Within GGA-PBE, cotunnite (lead dichloride) (remark: doubtful) is found to have a mean electron effective mass of 0.91 m_e.